Calculated properties

Formula  System  Method  Remark  Single-atom adsorption strength relative to the gas-phase atom (higher = more strongly bound) [eV]
single Ta adatom on α-cristobalite SiO2(101) with 2.4 OSiMe3 and 2.4 OH per nm²  no reaction with the surface  r²SCAN+rVV10  this method missed its lab check; an atom lies within the surface; rests on an intact structure that is metastable against reacting with the surface  0.84